First-principles data

At the r2SCAN meta-GGA level, Hf3Co2Si3 (Cmcm) (remark: the magnetic order is undecided) shows a site magnetic moment (max.) of 0.67 Bohr magnetons, a spontaneous magnetization of 0.13 T, an absolute DOS spin polarization at EF of 24 % and an energy gain of the FM state over the most stable alternative spin configuration of 1 meV per magnetic atom.

At the HSE06 hybrid DFT level, La3InO6 (Cmc2_1, #36) shows an enthalpy of formation of -3.04 eV atom⁻¹.

At the r²SCAN+U level, FeSbO4 (I4_1md, #109) shows a net magnetization of 0.00 μB/atom.

At the r²SCAN+DMFT at 600 K with a fixed double counting, paramagnetic level, V3Te (Pm-3n, #223) shows a gap in the paramagnetic DMFT spectral function of 0.0 eV, a DMFT mass renormalization of 1.24, a γ per formula unit (DMFT) of 7.2 mJ/(mol K²), a maximum root-mean-square z component of the instantaneous local moment in DMFT of 1.85 Bohr magnetons and a largest long-time local moment (z component, paramagnetic DMFT) of 0.12 Bohr magnetons.

According to r2SCAN meta-GGA, Mg2Ga (P-62c, #190) has a net magnetization of 0.00 μB/atom.

According to r2SCAN meta-GGA, LiAgGaF5 (C2/c, #15) has a volume per atom of 12.6 Å3/atom.

At the r²SCAN+rVV10 level, half-Heusler LiMgSb shows an enthalpy of formation of -0.47 eV atom⁻¹.

At the r²SCAN+rVV10 level, Ba6N3Br2Cl (P-3m1) shows a shear modulus of elasticity of 20 GPa and a Young modulus of 53 GPa.

At the r2SCAN meta-GGA level, Zr2Ni3 (Fdd2, #43) shows a volume per atom of 15.0 Å3/atom.

At the r2SCAN meta-GGA level, AlTiN2 (P4/mmm, #123) shows a volume per atom of 9.0 Å3/atom.

According to r2SCAN meta-GGA, Ti3VGa2N2 (P3m1) has a shear modulus of elasticity of 123 GPa and a Young modulus of 297 GPa.

In the lab, Mn2In2O7 (Fd-3m) shows a Curie temperature of 120 K (pyrochlore). According to r²SCAN+U fit to orders, Monte Carlo, Mn2In2O7 (Fd-3m) (transition: Curie) has a Curie temperature from energy mapping of 132 K.